[r2SCAN meta-GGA] fcc rhodium, Sc in dilute solid solution (remark: it replaces Rh): solution enthalpy referenced to the pure solute element = -2.27 eV, ΔH_soln (at solute saturation) = 0.65 eV, volume change ΔV = 4.0 Å³ per solute atom, maximum binding energy between the solute and a neighbouring vacancy = 0.00 eV